| Compound | Space group | System | Method | Remark | Result |
|---|---|---|---|---|---|
| Ir | Fm-3m | O migration by the interstitial mechanism | PBEsol on rescaled r²SCAN geometries | the same calculation in r2SCAN missed its lab check on diffusivities | E_m (3D diffusion, without ZPE) 2.36 eV; migration energy E_m for three-dimensional diffusion including r2SCAN ZPE 2.31 eV |
| decomposition of surface-bound Si2H6 to surface-bound SiH3SiH2 and H on Mo(110) with 8.9 coadsorbed Cl atoms per nm² | - | 1.12 nm² cell | harmonic transition-state theory on r²SCAN+rVV10//rev-vdW-DF2 | the same calculation in rev-vdW-DF2 missed its lab check on clean surfaces' barriers; an adsorbed state may be short-lived; the layer rearranges into a higher form than its reference, and a lower one may exist; the barrier may be far too high, as the top wasn't joined to the reactant; getting through the layer probably has a higher barrier; no saddle, as the path falls straight to the products | log₁₀ of the forward rate constant k_f (s⁻¹) at 200 °C 5.7; log₁₀ of the forward rate constant k_f (s⁻¹) at 300 °C 6.4; log₁₀ of the forward rate constant k_f (s⁻¹) at 400 °C 7.0 |